Calculated properties

Li4TiCO6 (C2), -3% biaxial strain in the (001) plane, other dimensions held; HSE; calculated smallest direct gap 6.271 eV
Cs₃ZnCl₅ (I4/mcm, #140); LDA; calculated smallest direct gap 4.287 eV
AlBP₂ (R3m, #160); PBE0@PBE; calculated smallest direct gap 2.943 eV
HfTiSe4 (P21/m); PBEsol+U+D3(BJ)-ATM; calculated smallest direct gap 0.420 eV
NiF₂ (nickel difluoride) (P4₂/mnm, #136), cell parameters taken from MnF₂; LDA; calculated smallest direct gap 0.632 eV
BiSbI6, sheet, +1.6% biaxial strain in its plane; GGA-PBEsol; calculated smallest direct gap 2.435 eV
scotlandite (lead sulphite), ε = +2% along [001], all other strain components zero; GGA-PBE; calculated smallest direct gap 3.279 eV
CaMg₂As₂ (P3̄m1, #164), biaxially strained by +1.6% in the (0001) plane, cell otherwise fixed; GGA-PBE; calculated smallest direct gap 1.333 eV